Computed values

According to transition-state theory on r²SCAN+rVV10, the reaction C5H9O2* + H* → tBuCOOH at a full inhibitor layer of pivalic acid (bound by tBuCOOH + OH* → C5H9O2* + H2O; 2.8 per nm²) on amorphous SiO2 with 4.1 OH per nm² (1.45 nm² cell) (remark: this method missed its lab check on layers' densities and losses; an approximate top, which may be no true saddle; an unconfirmed saddle; one patch of a glass that a learned potential made; the loss may only thin the layer; the saddle covers only part of the step; the slab has a lower form; with estimated vibrations) has a log10 of the site-normalised net rate (s⁻¹) at 150 °C, parallel reactions not considered of -5.2, a log10 of the site-normalised net rate (s⁻¹) at 250 °C, parallel reactions not considered of -0.7, a log10 of the site-normalised net rate (s⁻¹) at 350 °C, parallel reactions not considered of 2.2 and a log10 of the site-normalised net rate (s⁻¹) at 450 °C, parallel reactions not considered of 4.2.